Within r²SCAN+U, SrMoF4 [I4/mcm] (remark: the magnetic order is undecided) is found to have a maximum on-site magnetic moment of 2.26 μ_B, a μ_0M_s of 0.49 T and a FM stabilisation energy against the most favourable competing order of 0.0 meV per magnetic atom.
Within r²SCAN+rVV10, Cs2Co3Se4 [Ibam] is found to have a maximum on-site magnetic moment of 2.29 μ_B, a μ_0M_s of 0.00 T and a FM stabilisation energy against the most favourable competing order of -151 meV per magnetic atom.
Within r²SCAN+rVV10, MnO$_4$H$_4$ [Pc] is found to have a maximum on-site magnetic moment of 2.42 μ_B, a μ_0M_s of 0.00 T and a FM stabilisation energy against the most favourable competing order of -14 meV per magnetic atom.
TiYSi [P4/nmm] was studied in r²SCAN+D4, where its maximum on-site magnetic moment equals 0.70 μ_B, its μ_0M_s equals 0.09 T, its magnitude of the spin polarisation P at the Fermi energy equals 31 % and its FM stabilisation energy against the most favourable competing order equals 39 meV per magnetic atom.
FeNi$_2$Se$_4$ [C2/m] was studied in r²SCAN+rVV10, where its maximum on-site magnetic moment equals 3.26 μ_B, its μ_0M_s equals 0.16 T, its magnitude of the spin polarisation P at the Fermi energy equals 57 % and its FM stabilisation energy against the most favourable competing order equals 24 meV per magnetic atom.
Cs$_3$NiO$_5$Te [P$\bar{1}$] was studied in r2SCAN, where its maximum on-site magnetic moment equals 0.64 μ_B, its μ_0M_s equals 0.05 T and its FM stabilisation energy against the most favourable competing order equals 0.0 meV per magnetic atom.
Within r²SCAN+U+rVV10, WMnBr$_5$ [C222$_1$] is found to have a maximum on-site magnetic moment of 4.46 μ_B and a μ_0M_s of 0.00 T.
Co$_4$Fe [Pnma] was studied in PBE, where its maximum on-site magnetic moment equals 2.53 μ_B, its μ_0M_s equals 1.87 T, its magnitude of the spin polarisation P at the Fermi energy equals 69 % and its FM stabilisation energy against the most favourable competing order equals 43 meV per magnetic atom. In experiments on Fe0.2Co0.8 (alloy), the saturation moment per atom is 1.95 μB.